{"compound": "Pt₃Au", "space_group": "Pm3̄m", "method": "DFT (PBE)", "remark": "doubtful: it includes the strain energy of another functional's geometry", "mixing energy relative to Pt and Au in the Fm3̄m structure [meV atom⁻¹]": 54.81}